At the DFT (LDA) level, a neutral indium vacancy defect (next to 3 As and 1 P) in monoclinic Ga₂In₂PAs₃ (space group Pm, No. 6) (32 atoms per supercell, pure elements as reference) (remark: doubtful: it includes the strain energy of another functional's geometry) shows a ΔE_f of 3.59 eV.
According to DFT-HSE06, trigonal TiCdTeO₆ (space group P312, No. 149) has a calculated lowest direct band-gap energy E_dir of 4.367 eV.
According to SOGGA, a platinum substitutional on bismuth (6-fold site) in pilsenite (Bi₄Te₃) (site fraction 1/16) has a calculated occupied-unoccupied gap of 0.000 eV.
According to DFT-r2SCAN, a gold substitutional on silver (site 1 of 3) in orthorhombic In₃Ag₅ (space group Cmmm, No. 65) (site fraction 1/20) has a lattice parameter a of 8.345 Å, a cell length b of 8.560 Å, a cell parameter along the c axis of 4.314 Å, an average nearest-neighbor distance at the 12-coordinate dopant site of 2.987 Å and a relative variation of the volume per atom of 0.025 %.
At the DFT-HSE06 level, a neutral I-on-Hg antisite in KHgC2N2I (space group Cmcm) (28-atom cell) shows a calculated occupied-unoccupied gap of 0.000 eV.
According to r²SCAN+rVV10, the tetragonal FeCuSb(100) surface (space group P4/nmm, No. 129) (d_slab = 9.6 Å) has a vacuum work function of 4.51 eV.
At the DFT-PBEsol level, a beryllium substitutional on palladium in pyrite-type PdN₂ (site fraction 1/8) shows a calculated occupied-unoccupied gap of 0.000 eV.
At the DFT-r2SCAN level, a sulfur substitutional on arsenic in orthorhombic Al₆P₅As (space group C222, No. 21) (site fraction 1/6) shows a lattice parameter a of 5.505 Å, a cell length b of 16.52 Å, a cell parameter along the c axis of 5.489 Å, an average nearest-neighbor distance at the 4-coordinate dopant site of 2.438 Å and a relative variation of the volume per atom of -0.583 %.
At the DFT-HSE06 level, a film, in (110) orientation, of In₃PdSc₄ (about 9 Å thick, orientation given in the ordered crystal's axes, with aluminum in place of the outermost indium) shows a vacuum work function of 3.72 eV.
At the DFT-PBEsol level, cubic CoIrW₆ (space group Pm3̄, No. 200) shows a N(E) within ~0.4 eV of E_F of 1.083 states/eV per atom, a spin polarization near the Fermi level of -3.27 % and a largest on-site spin moment of 0.473 Bohr magnetons.
At the DFT-r2SCAN level, a neutral bismuth vacancy defect in trigonal BiMgBaH (space group P3m1, No. 156) (32 atoms/cell) (remark: doubtful) shows a total magnetic moment per cell of 1 Bohr magnetons.
At the DFT-PBEsol level, the neutral lanthanum self-interstitial in orthorhombic Pt₄La₃Ge₂Si₂ (space group Immm, No. 71) (33 atoms/cell) shows a N(E) within ~0.4 eV of E_F of 0.599 states/eV per atom.